Calculated properties

Formula  Space group  Case  Functional  Remark  Result
Ta₂B  No. 140  r2SCAN structure  LAK  the lattice has imaginary phonons at 295 K in one or more functionals  product of bulk resistivity and electron mean free path for current along a, with constant mean free path 18.9 ×10⁻¹⁶ Ω m²; ρ₀λ product along c (constant mean free path approximation) 7.31 ×10⁻¹⁶ Ω m²; resistivity-mean free path product ρλ in the constant-λ approximation (from the orientationally averaged conductivity) 12.4 ×10⁻¹⁶ Ω m²
amorphous In-Ga-Zn oxide (In:Ga:Zn = 4:2:3)  -  11 O atoms (those within 4 Å of the defect) at an O vacancy holding one H (charge +1; as H on metal; the missing O was bonded to 1 In, 1 Ga and 1 Zn; nearest metals Ga at 1.8 Å, In at 2.1 Å, Zn at 2.4 Å, In at 3.2 Å and Zn at 3.3 Å)  r²SCAN  not checked against measurements; a learned potential made the glass; without the cell's charged background, about 0.2 eV higher per unit of positive charge  mean initial-state ΔE_B(O 1s) relative to the same atoms with no defect 0.22 eV
Ga-for-S substitution in a freestanding 2H-phase MoS₂ monolayer  -  -  rev-vdW-DF2  such values missed their lab check  (0/+) donor level above the valence band 0.52 eV; donor ionization energy (0/+) 1.21 eV; position of the +1/0 defect transition level relative to E_vac -5.64 eV; acceptor ionization energy (-/0) 1.48 eV; (-/0) acceptor level below the conduction band 0.25 eV; position of the 0/-1 defect transition level relative to E_vac -4.68 eV
gaseous AlCl2(C2H4)  -  name: dichloro(ethylene)aluminium  ωB97M-V//ωB97X-D3(BJ)  not checked against measurements  adiabatic electron affinity (AEA) 2.12 eV
amorphous In-Ga oxide (In:Ga = 1:5)  -  Ga atom (bonded to 5 O; 3.84 Å from the defect) at interstitial H (charge +1; as a hydroxyl; nearest metals Ga at 2.4 Å, Ga at 2.6 Å, In at 2.7 Å, Ga at 2.9 Å and Ga at 3.6 Å)  r²SCAN  such values missed their lab check; a learned potential made the glass  quadrupole interaction constant C_Q of the ⁷¹Ga nucleus -21.1 MHz; asymmetry parameter η of the electric field gradient tensor 0.81
Sc-doped, O-deficient tetragonal Hf₀.₅Zr₀.₅O₂ (P42/nmc) with Sc on 18.8% of cation sites and compensating vacancies on 4.69% of O sites  -  stress-free, one quasi-random Hf13Zr13Sc6O61 cell  LDA  not checked against measurements; the tetragonal cell is distorted, and is tetragonal only on average; nearer to cubic than to tetragonal  min(a_pc, b_pc, c_pc) 5.026 Å; intermediate axis length of the pseudocubic unit cell 5.027 Å; longest pseudocubic lattice parameter 5.029 Å
the reaction TiI2* → TiI* + I* on Si-terminated TiSi(210) (axes b < c < a)  -  -  rev-vdW-DF2  -  length of the breaking Ti-I bond in the transition state 4.50 Å; rigid-slab imaginary frequency at the first-order saddle point, given as a positive number 8 cm⁻¹; q_Bader(ads) at the TS -0.10 e; ΔE_ZPE‡ for the forward reaction -0.02 eV
Ru(0001) fully covered with fcc-site H  -  N atom (bonded to O, and to 3 Ru of the surface) of intact adsorbed NO, coverage 0.99 per nm²  r2SCAN ΔSCF on r2SCAN+rVV10 geometries  not checked against measurements; a bond of the surface opens  ΔBE(N 1s) vs. N bonded to 3 H in gas-phase NH₃, after adding the work function Φ of the adsorbate-free surface -0.61 eV; initial-state N 1s CLS vs N bonded to 3 H in NH₃(g), after adding Φ of the adsorbate-free surface 5.01 eV; core-hole screening part of ΔE_B(N 1s) relative to N coordinated by 3 H in NH₃(g), with the adsorbate-free work function Φ added -5.62 eV
clean Si(100)-p(2×2) surface with asymmetric dimers  -  Ga atom (in C4H10Ga; bonded to 2 C, and to Si of the surface) of reacted GaEt3 (split into C4H10Ga (on Si) and C2H5 (on Si)), coverage 0.85 per nm²  r2SCAN on r2SCAN+rVV10 geometries  other products may be lower  net Bader charge of the gallium atom in the ground state 0.94 e; final-state partial charge on Ga from Bader analysis, including the charge of the core hole 0.88 e; increase in the adsorbate's Bader electron population with the core hole (an overestimate of the charge transfer) 0.67
cyclic C(CH₂)CHCHCHCH adsorbed on the Ir(111) surface  -  -  detailed balance with unit sticking on rev-vdW-DF2  this method missed its lab check on binding energies  log10 of the desorption rate constant in s⁻¹ at 200 °C -20.2; log10 of the desorption rate constant in s⁻¹ at 300 °C -13.3; log10 of the desorption rate constant in s⁻¹ at 400 °C -8.6
tin-doped HfO₂, antipolar orthorhombic phase (Pbca), dopant concentration 25% of cation sites  -  stress-free, one quasi-random Hf24Sn8O64 cell  r2SCAN+rVV10  -  effective coordination number of Sn 6.8; mean interatomic distance from Sn to its bonded neighbors 2.129 Å; effective coordination number of Hf 6.9; mean interatomic distance from Hf to its bonded neighbors 2.134 Å; effective coordination number of O 3.5; mean interatomic distance from O to its bonded neighbors 2.131 Å
BH2Br adsorbed on Mo(321)  -  -  r2SCAN+rVV10//rev-vdW-DF2  the same calculation in rev-vdW-DF2 missed its lab check on binding energies; some starts fell apart, so it may be short-lived  ΔG_ads (harmonic approximation, 200 °C, 10 Pa) -1.95 eV; ΔG_ads (harmonic approximation, 300 °C, 10 Pa) -1.69 eV; ΔG_ads (harmonic approximation, 400 °C, 10 Pa) -1.43 eV
amorphous In-Ga-Zn-O (In:Ga:Zn = 1:1:4)  -  O atom (bonded to 1 Ga and 3 Zn; 3.90 Å from the defect) at an O vacancy holding one H (charge +1; as H on metal; the missing O was bonded to 4 Zn; nearest metals Zn at 2.0 Å, Zn at 2.0 Å, Zn at 2.0 Å, Zn at 3.0 Å and Zn at 3.4 Å)  LAK on r2SCAN geometries  such values missed their lab check; a learned potential made the glass  ¹⁷O quadrupolar coupling constant C_Q -2.46 MHz
Sc-alloyed layered hexagonal GaN (buckling fixed at zero) with an overall Sc cation fraction of 41.7% and doped and undoped layers alternating along the c axis  -  stress-free, Ga28Sc20N48 cell  r2SCAN+rVV10  not checked against measurements  relative energy (wurtzite phase = 0) 152.5 meV per formula unit
a-HfO₂ (6.7 OH/nm²)  -  tricarbonyl(trimethylenemethane)ruthenium adsorbed on a full inhibitor layer of acetic acid (bound by AcOH + OH* → C2H3O2* + H2O; 6.7 per nm²), less one molecule per cell,, 1.19 nm² cell  optB88-vdW//r2SCAN+rVV10  not checked against measurements; one patch of a glass that a learned potential made  molecular E_ads, negative for exothermic adsorption -0.69 eV
gas-phase dissociative ionization e⁻ + SnMe2I2 → SnMeI2 + CH3⁺ + 2 e⁻  -  -  r2SCAN-D4//ωB97X-D3(BJ)  not checked against measurements  thermodynamic threshold energy at 0 K 12.62 eV
clean TiN(100)  -  reaction [C4H9S]* + Ru(EtCp)2 → EtCp* + [C4H9S]Ru(EtCp) (Ru(EtCp)2 = bis(ethylcyclopentadienyl)ruthenium) at a full inhibitor layer of butanethiol (bound by BuSH → C4H9S* + ½ H2; 5.6 per nm²), 1.78 nm² cell  r2SCAN+rVV10  not checked against measurements; from a constrained structure, not a true saddle; the reference layer relaxed to a lower form  ΔE_TS (vs. separated reactants) 7.24 eV
diffusion of the Si self-interstitial along the coincidence interface of Si-terminated CoSi2(111) with β-Si3N4(0001)  -  matched at 4:1 surface cells, rotated by 0°, Si3N4 strained by -1.2% and -1.2%  GGA-PBEsol  the same calculation in r2SCAN missed its lab check; an idealized interface; the defect's lowest form includes an antisite, and might come apart  segregation energy relative to the same defect in bulk CoSi₂ (negative = favourable) -0.66 eV
gaseous Nb(NtBu)(OH)3⁻  -  doublet, anion of: (tert-butylimido)trihydroxoniobium  ωB97X-D3(BJ)  -  lowest integrated spin density on one hydroxyl ligand (Hirshfeld partitioning) 0.02; maximum spin population on an individual hydroxide ligand from Hirshfeld analysis 0.06
amorphous Ga-Zn oxide (Ga:Zn = 1:5)  -  O atom (bonded to 3 Zn; 2.53 Å from the defect) at interstitial H (charge -1; as H on metal; nearest metals Zn at 1.6 Å, Zn at 1.7 Å, Zn at 3.2 Å, Zn at 3.2 Å and Zn at 3.2 Å)  LAK on r2SCAN geometries  such values missed their lab check; a learned potential made the glass; usually not the lowest form at this charge  ¹⁷O quadrupolar coupling constant C_Q 3.94 MHz
amorphous Ta2O5 with 4.7 OH per nm²  -  reaction O-H* + Mo(NMe2)4 → O-Mo(NMe2)3* + HNMe2 (with further changes of bonds; Mo(NMe2)4 = tetrakis(dimethylamido)molybdenum), 1.27 nm² cell, gas at 10 Pa  transition-state theory on optB88-vdW//r2SCAN+rVV10  r2SCAN+rVV10 missed its lab check on sticking probabilities; a spin crossing wasn't calculated; its electronic state is in doubt; one patch of a glass that a learned potential made; other bonds change too; the path was followed in a higher electronic state; the slab has a lower form; with estimated vibrations  log10 of the reverse rate constant in s⁻¹ at 250 °C -11.6
the aqueous oxidation of the Si-Si bond of SiF3-SiH3 (a cluster model of silicon) by HO2⁻  -  3 further explicit waters, etchant at 1 mol/L, multistep oxidation  LC-ωPBE-D3(BJ)/SMD//B3LYP-D4  this method missed its lab check; in ωB97M-V/SMD it lies below a neighboring minimum, so is no barrier from that side  relative Gibbs energy of TS2 (2 H transfers, 25 °C, separated reactants = 0) 4.0 kJ/mol; TS4 Gibbs energy ΔG referenced to the separate reactants at 25 °C (Si–O bond rupture) -28.7 kJ/mol
alpha-quartz SiO₂  -  C_O–Liᵢ complex, charge -1, C1 symmetry, local vibrational mode: the only one, in a phonon gap  PBEsol at r2SCAN's lattice  its lab check passed, but had no case like this  mode frequency (harmonic) 1010 cm⁻¹
BH₂Cl(a) → BH₂(a) + Cl(a) on the Cu(111) facet  -  -  rev-vdW-DF2  -  length of the breaking B-Cl bond in the transition state 2.40 Å; rigid-slab imaginary frequency at the first-order saddle point, given as a positive number 164 cm⁻¹; q_Bader(ads) at the TS -0.56 e; ΔE_ZPE‡ for the forward reaction -0.03 eV
amorphous In-Ga-Zn-O (In:Ga:Zn = 3:1:2)  -  O atom (bonded to 2 In and 2 Zn; to 2 In and 1 Zn without the defect; 3.66 Å from the defect) at interstitial H (charge +1; as a hydroxyl; nearest metals Zn at 2.4 Å, In at 2.7 Å, In at 2.7 Å, In at 2.7 Å and Ga at 3.4 Å)  r²SCAN  such values missed their lab check; a learned potential made the glass  ¹⁷O quadrupolar coupling constant C_Q -2.41 MHz; asymmetry parameter η of the electric field gradient tensor 0.82
beta-Si₃N₄  -  Tc_Si, charge -1, atom: N with 2 Si at 1.68 to 1.69 Å and 1 Tc at 1.88 Å, 1.9 Å from the defect  r2SCAN ΔSCF  such values missed their lab check  N 1s core-level shift relative to the same site in the perfect crystal -1.06 eV; N 1s core-level binding energy shift relative to the average over N sites in the perfect crystal -1.37 eV; initial-state component of the nitrogen 1s XPS chemical shift, referenced to the same crystallographic site in the defect-free host -0.61 eV; final-state term of the N 1s CLS (referenced to the equivalent site in the defect-free bulk) -0.45 eV
amorphous In2O3  -  In atom (neighbours O at 2.08, 2.16, 2.17, 2.21 and 2.26 Å; H at 1.98 Å; nearest metal In at 3.30 Å; 1.98 Å from the defect) at an O vacancy holding one H (charge +1; as H on metal; the missing O was bonded to 3 In; nearest metals In at 2.0 Å, In at 2.2 Å, In at 2.5 Å, In at 3.2 Å and In at 3.7 Å)  r²SCAN  not checked against measurements; a learned potential made the glass; without the cell's charged background, about 0.2 eV higher per unit of positive charge; with the core hole its sign may differ  initial-state In 1s core-level shift (CLS) from the mean In binding energy in the defect-free film -0.01 eV; initial-state indium 1s core-electron binding energy minus that of the same atom without the defect 0.40 eV
amorphous InGaZnO4  -  Zn atom (bonded to 5 O; 2.01 Å from the defect) at an O vacancy (charge +2; the missing O was bonded to 2 In and 2 Zn; nearest metals Zn at 2.0 Å, In at 2.2 Å, In at 2.5 Å, Zn at 2.6 Å and Ga at 3.1 Å)  HSE06 on r2SCAN geometries  such values missed their lab check; a learned potential made the glass; includes a lasting rearrangement of the glass; the sign means little, as η is near 1  ⁶⁷Zn quadrupolar coupling constant C_Q -21.5 MHz
clean NiAl(110)  -  N atom (bonded to 2 H and C, and to Al of the surface) of intact adsorbed MeNH2, coverage 1.08 per nm²  r2SCAN ΔSCF on r2SCAN+rVV10 geometries  its lab check passed, but had no case like this  E_B(N 1s) (E_F = 0, calibrated to one experimental line) 400.34 eV
the gas-phase reaction Ru(acac)3 → Ru(acac)2 + acac  -  acac: acetylacetonate  a collision-limit estimate on r2SCAN-D4//PBE0-D3(BJ) with Lindemann falloff  not checked against measurements  log10 of an upper bound on the rate constant in s⁻¹ at 300 °C, in 100 Pa of N₂ -8.1
4H-SiC  No. 186  O_C–Oᵢ complex, 4H polytype, charge 0, on the C site with 4 Si at 1.89 Å, atom: O with 2 Si at 1.62 Å, part of the defect, the higher in binding energy of 2 such  PBEsol ΔSCF on r2SCAN geometries  such values missed their lab check  O 1s BE shift referenced to the oxygen-on-carbon defect with charge +2 -3.07 eV
rutile (110) TiO₂/ZrO₂ SL  -  1 and 1 cation planes in turn, stress-free, space group Pc  r2SCAN+rVV10  not checked against measurements  oxygen character of the valence-band-edge states 0.99; normalised weight w_Ti at the conduction band edge 0.88; normalised weight w_O at the conduction band edge 0.06; normalised weight w_Zr at the conduction band edge 0.06